crystal  space group  functional  result
Cs3LaPu2Se6  C2/m  r²SCAN+rVV10  average QTAIM atomic volume of Cs 38.4 Å^3; average QTAIM atomic volume of La 22.4 Å^3; average QTAIM atomic volume of Pu 22.2 Å^3; average QTAIM atomic volume of Se 38.4 Å^3
Y₄CI₅  C2/m, #12  r²SCAN+rVV10  average QTAIM atomic volume of Y 17.0 Å^3; average QTAIM atomic volume of C 22.9 Å^3; average QTAIM atomic volume of I 42.6 Å^3
Mn₃Ta  P3m1, #156  r²SCAN  average QTAIM atomic volume of Ta 16.4 Å^3; average QTAIM atomic volume of Mn 13.2 Å^3
K₃NbO₉P₂  P2₁/c, #14  r²SCAN  average QTAIM atomic volume of K 19.6 Å^3; average QTAIM atomic volume of Nb 9.3 Å^3; average QTAIM atomic volume of P 2.9 Å^3; average QTAIM atomic volume of O 16.4 Å^3